ordered CdS0.2Se0.8 in I-4, (1 0 0) surface, 19.1 Å thick film by r²SCAN -> calculated minimum direct energy gap 0.813 eV
strontium pyroniobate (Sr2Nb2O7) in C2/m by rMS-RPBEl -> calculated minimum direct energy gap 4.568 eV; vs lab value: Sr2Nb2O7 ((110) layered perovskite, Cmc21): band gap = 4.1 eV
BaAlSnH in P3m1 by HSE06 -> calculated minimum direct energy gap 1.638 eV, mh* (harmonic average over directions) 0.216 m_0
Pb5Sn2Se7 in C2/m, (0 1 0) surface, 13.4 Å thick film by MS0 -> calculated minimum direct energy gap 0.794 eV